First-principles data

r2SCAN+rVV10 gives Sc4C3 (I-43d) a net moment of 0.00 μB/atom.
DFT-r2SCAN predicts that Cs3O(CN) (R3c) has a volume of 30.9 Å³/atom.
DFT-r2SCAN gives CaNi₂Zn₃ (P6/mmm) (spin polarization neglected) a volume of 15.4 Å³/atom.
r2SCAN+rVV10 gives ZrPtSn (F-43m) a density of 10.47 g/cm³, an energy above competing phases of -252 meV/atom and a cohesive energy of 6.34 eV/atom.
DFT-HSE06 gives Sb₂TeSe₂ (R3m) a calculated least direct gap of 0.44 eV.
DFT-PBE predicts that TmScS₂ (P-3m1) (remark: 4f moments left out) has a net moment of 0.00 μB/atom.
DFT-r2SCAN predicts that Li₂Fe₅S₈ (C2/m) has a volume of 17.1 Å³/atom.
DFT-r2SCAN predicts that BaSnMo₂O₆ (R3m) (remark: the magnetic order is undecided) has a net moment of 0.05 μB/atom.
DFT-r2SCAN gives BaMnAsH (P4/nmm) an energy of formation of -0.90 eV/atom.
DFT-r2SCAN gives Pd₃Sb (I4/mcm) a net moment of 0.00 μB/atom.
HSEsol gives NaLiSnSe₂ (Pmn2₁) a volume of 22.5 Å³/atom.
DFT-r2SCAN predicts that La2UO6 (P-3m1) has a net moment of 0.00 μB/atom.
DFT-PBE gives AgMn₄F₁₂ (Im-3m) a volume of 14.5 Å³/atom.
r2SCAN+rVV10 predicts that CsSbBr6 (C2/c) has a volume of 33.5 Å³/atom.
DFT-r2SCAN predicts that Cu₃O₄ (C2/m) has a calculated band gap of 0.00 eV.
HSEsol gives Cs₃TaSe₄ (I-43m) an energy of formation of -1.26 eV/atom.
r2SCAN+rVV10 gives UTiO₅ (C2/c) a mean voltage with Li down to 0.05 V of 0.73 V, a capacity for Li down to 0.05 V of 708 mAh/g and a change of volume with Li down to 0.05 V of 67 %.
DFT-r2SCAN predicts that Cs2LiAlF6 (R-3m) has a density of 4.39 g/cm³ and a cohesive energy of 4.61 eV/atom.
DFT-PBE gives Lu₂InH (I-4m2) an energy of formation of -0.49 eV/atom.
DFT-r2SCAN gives LiYPt₂ (Fm-3m) an energy of formation of -0.93 eV/atom.
DD-r2SCANH predicts that CaSiO₂(OH)₂ (Cc) has a calculated band gap of 9.42 eV.
r2SCAN+rVV10 gives Ca3C6ICl5 (R3m) a density of 2.57 g/cm³, an energy above competing phases of 29 meV/atom, a cohesive energy of 5.62 eV/atom and a states at Fermi level of 0.00 per eV per atom.
DFT-HSE06 gives Ba₂Pd₃O₄Cl₂ (I4/mmm) a volume of 21.0 Å³/atom.
DFT-PBEsol gives Li2CaSiO4 (I-42m) an energy of formation of -2.75 eV/atom.